[DFT (r2SCAN)] Sm2O5C (Cmcm): average electron effective mass = 1.00 mₑ
[DFT (r2SCAN)] Ga10PtSr3O20 (C2/m): average electron effective mass = 0.37 mₑ
[DFT (r2SCAN)] cristobalite-He II (HeSiO2): average electron effective mass = 0.84 mₑ
[r²SCAN+rVV10] HgTl2SiTe4 (I-42m): average electron effective mass = 0.20 mₑ